First-principles data

According to r2SCAN meta-GGA, Mn2CoGe2 in C2/m has a calculated band-gap energy of 0.00 eV. According to r2SCAN meta-GGA, GdRu2Ge2 in I4/mmm has a density ρ of 9.41 g/cm^3, a signed distance to the hull of all other phases (positive above) of -99 meV atom⁻¹, an E_coh of 5.56 eV atom⁻¹ and a N(E_F) of 0.48 per eV per atom. According to r2SCAN+rVV10, BiZnO2Br in P4mm has a density ρ of 6.84 g/cm^3, a signed distance to the hull of all other phases (positive above) of 53 meV atom⁻¹ and an E_coh of 3.64 eV atom⁻¹. According to DFT (PBE), SrHgSn in P63mc has a magnetic moment per atom of 0.00 μB/atom. At the r2SCAN meta-GGA level, SrMn6O12F in P1 shows a mean atomic volume of 13.9 A^3/atom. At the r2SCAN meta-GGA level, Na5Zr2S3 in P-6m2 shows a density ρ of 2.56 g/cm^3, a signed distance to the hull of all other phases (positive above) of 108 meV atom⁻¹, an E_coh of 3.60 eV atom⁻¹ and a N(E_F) of 0.47 per eV per atom. According to r2SCAN meta-GGA, LaGdF6 in P-6m2 has a mean atomic volume of 12.9 A^3/atom. According to r2SCAN meta-GGA, ScWCo2B2 in Pmn21 has a density ρ of 9.50 g/cm^3, a signed distance to the hull of all other phases (positive above) of 133 meV atom⁻¹, an E_coh of 5.98 eV atom⁻¹ and a N(E_F) of 0.56 per eV per atom. According to r2SCAN meta-GGA, ZrCu5 in F-43m has a ΔH_f of -0.14 eV atom⁻¹. At the r2SCAN+rVV10 level, Mg3TeS2 in Cc shows a mean atomic volume of 25.7 A^3/atom. At the DFT (PBE) level, Nb6InSn in F4132 shows a magnetic moment per atom of 0.00 μB/atom. At the r2SCAN+U level, Rb3CoO3Br in P-1 shows a density ρ of 3.88 g/cm^3. At the DFT (PBE) level, ZrPt in Cmcm shows a bulk modulus B_0 of 166 GPa. According to r2SCAN meta-GGA, V2MoSi in P42/mmc has a density ρ of 6.99 g/cm^3, a signed distance to the hull of all other phases (positive above) of 22 meV atom⁻¹, an E_coh of 5.40 eV atom⁻¹ and a N(E_F) of 0.46 per eV per atom. At the HSE06 hybrid DFT level, Cs2LiFeF6 in P-3m1 shows a calculated band-gap energy of 5.27 eV. At the r2SCAN meta-GGA level, NaSr2OsO6 in P21/c (remark: the magnetic order is undecided) shows a largest atom-resolved magnetic moment of 0.42 μB, a J_s of 0.09 T and a min(E_non-FM) − E_FM of 5 meV per magnetic atom.